Computed values

free-standing (100) slab of tetragonal (P42/nmc) ZrO2 with 8 cation layers, top and bottom surfaces each with 5 H2O added per 37 Å², Miller indices of the 3.6 × 3.6 × 5.2 Å cell | r²SCAN+rVV10 (remark: this method missed its lab check; rough, as the bare film leaves this phase) | total-energy change on adsorption per H2O added to the pristine slab (negative if stabilizing) -1.108 eV
polar o-phase (Pca21) Hf0.5Zr0.5O2 (001) film with 8 layers of metal ions and vacuum on both sides, polar c axis, layer-by-layer Hf/Zr ordering, coverage of 2 H2O on each face with 1 H⁺ relocated from the positive to the negative face, both per 26 Å² | HSE06 on r²SCAN+rVV10 geometries (remark: not checked against measurements; rough, as the bare film leaves this phase) | ΔE_ads per cell for H2O on the clean film (negative for exothermic adsorption) -5.165 eV
polar o-phase (Pca21) HfO2 (011) film with 8 layers of metal ions and vacuum on both sides, polar axis: c, adsorbed HF: 1 per face, cell area: 37 Å² | one-shot HSE06 on r²SCAN+rVV10 orbitals and geometries (remark: not checked against measurements; includes the effect of the field from its faces' net charge; it may have no barrier to the lower form; rough, as the bare film leaves this phase; only metastable) | total-energy change on adsorption per HF added to the pristine slab (negative if stabilizing) -1.537 eV